Simulation summary

r²SCAN+D3(BJ) gives Ta2WTiSe8 [P-6m2] a formation energy of -0.9 eV per atom.

GGA-PBEsol predicts that In3Ga2Sb5 [I-4m2] has a formation energy of -0.1 eV per atom.

GGA-PBEsol gives Pt4In3Ge [I4/mmm] a formation energy of -0.3 eV per atom.

LAK gives Sn3Si3N8 [Pm] (remark: doubtful: it includes the strain energy of another functional's geometry) a formation energy of -0.4 eV per atom.